Simulation summary

| Formula | Space group | System | Functional | Remark | Result |
|---|---|---|---|---|---|
| aluminum nitride | - | Tc_Al, q = 0 | r2SCAN meta-GGA | such values missed their lab check | initial-state N 1s BE shift vs. the perfect crystal (avg. of 3 atoms, 2.0 Å from defect center) 0.32 eV; ΔE_B(N 1s) w.r.t. perfect bulk (initial-state approx., 1 atom, 2.2 Å from defect center) 0.07 eV; ΔE_B(N 1s) w.r.t. perfect bulk (initial-state approx., 1 atom, 2.6 Å from defect center) 0.58 eV |
| gallium nitride | - | Cl_N, q = +2 | r2SCAN meta-GGA | such values missed their lab check | initial-state ΔE_B(N 1s) w.r.t. perfect crystal (avg. of 4 atoms at r = 3.2 Å from defect center, lower-valued of 2 site types at this r) 0.87 eV; initial-state ΔE_B(N 1s) w.r.t. perfect crystal (avg. of 5 atoms at r = 3.2 Å from defect center, higher-valued of 2 site types at this r) 0.92 eV; initial-state N 1s BE shift vs. the perfect crystal (avg. of 3 atoms, 3.3 Å from defect center) 0.94 eV |
| β-silicon nitride | - | O_N-B_Si associate, net charge 0, on the nitrogen lattice site with 3 N–Si bonds of 1.73 Å | r2SCAN meta-GGA | such values missed their lab check | ΔE_B(N 1s) w.r.t. perfect bulk (initial-state approx., 1 atom, 3.8 Å from defect center) -0.11 eV; ΔE_B(N 1s) w.r.t. perfect bulk (initial-state approx., 1 atom, 3.9 Å from defect center) -0.16 eV |
| Si2N2O | Cmc21 | B on Si's site next to N on O's site, charge +2 | r2SCAN meta-GGA | such values missed their lab check; the ground state's spin is unsure | ΔE_B(N 1s) w.r.t. perfect bulk (initial-state approx., 1 atom, 0.8 Å from defect center) 4.36 eV; N 1s binding energy shift from the defect-free crystal in the initial-state approximation, for one atom 2.0 Å from the defect centre (lower value of 2 site types at this distance) 1.98 eV; initial-state ΔE_B(N 1s) w.r.t. perfect crystal (one atom at r = 2.0 Å from defect center, higher-valued of 2 site types at this r) 4.43 eV; ΔE_B(N 1s) w.r.t. perfect bulk (initial-state approx., 1 atom, 2.1 Å from defect center) 1.66 eV; ΔE_B(O 1s) w.r.t. perfect bulk (initial-state approx., 1 atom, 3.3 Å from defect center) 1.35 eV; ΔE_B(N 1s) w.r.t. perfect bulk (initial-state approx., 1 atom, 3.4 Å from defect center) 0.98 eV |